a-Al$_{2}$O$_{3}$ (7.2 F/nm²), C atom (bonded to 3 H and Al; one of 2 alike) of intact adsorbed AlMe2Cl, coverage 0.90 per nm² / r²SCAN+rVV10 (remark: one small patch, and a learned potential made the glass; the surface is metastable, as it has a lower form; a bond of the surface opens) / bond length C-H: 1.09 Å / bond length C-Al: 1.93 Å / height above the adsorbate-free surface's top heavy atom: 3.2 Å
HF-adsorbed fluorinated rutile TiO$_{2}$(110) (rearranged, terminal + bridging F, 5.2 HF/nm²), 1.15 nm² cell / r²SCAN+rVV10 (remark: a rebuilt layer, which a real surface needn't reach; sensitive to the slab's thickness) / mean Bader charge before the modification (surface Ti bonded to 1 F of the added atoms): 2.37 e / mean Bader charge after the modification (surface Ti bonded to 1 F of the added atoms): 2.41 e / mean length of the intact back bonds to F, O before the modification (surface Ti bonded to 1 F of the added atoms): 1.976 Å / mean length of the intact back bonds to F, O after the modification (surface Ti bonded to 1 F of the added atoms): 1.918 Å
amorphous Si3N4 with 4.3 NH2 and 4.3 NH per nm², reaction [C11H19O2]* + MoO2Cl2 → Cl* + [C11H19O2]MoO2Cl at a full inhibitor layer of 2,2,6,6-tetramethyl-3,5-heptanedione (enol) (bound by Hthd + NH2* → C11H19O2* + NH3; 1.7 per nm²), less one molecule per cell,, 1.16 nm² cell, gas at 10 Pa / transition-state theory on rev-vdW-DF2//r²SCAN+rVV10 (remark: not checked against measurements; its edge-sharing tetrahedra may be unusually reactive; one patch of a glass that a learned potential made; the reference layer relaxed to a lower form; the slab has a lower form; with estimated vibrations) / log10 of the rate constant of the reaction from the adsorbed state in s⁻¹ (400 °C): -7.5
Ni-site Mn at the (101) twin boundary in NiSi (MnP structure type), substituting for Ni 1.8 Å from the boundary plane, one solute atom per 1.01 nm² / DFT (r2SCAN) (remark: not checked against measurements) / segregation energy from a substitutional site in bulk NiSi (negative if bound): 0.11 eV